Computed values

1. HfMoCN (space group P3m1): r²SCAN ΔHf -0.7 eV atom⁻¹
2. MgGeP2 (space group P3m1): PET-MAD-S 1.6 (machine-learned potential) ΔHf -0.3 eV atom⁻¹
3. AgAuSn (space group I4/mmm): PET-OMAD-S (machine-learned potential) ΔHf -0.1 eV atom⁻¹
4. NiMo (space group Pm-3m): SevenNet-l3i5 (machine-learned potential) ΔHf 0.2 eV atom⁻¹